6H-SiC in P63mc, started as P63mc (form 2); Tersoff (force field); total energy with respect to the P3m1 structure -408.9 meV per atom
B2 MgAg in Pm-3m; LAK (remark: doubtful: it includes the strain energy of another functional's geometry); total energy with respect to the P3m1 structure -105.5 meV per atom
2H-SiGe; DFT-PBE (remark: doubtful: it includes the strain energy of another functional's geometry); total energy with respect to the P3m1 structure 12.27 meV per atom
Zn2SSe in R3m; PET-OMAD-S (machine-learned potential); total energy with respect to the P3m1 structure -1.38 meV per atom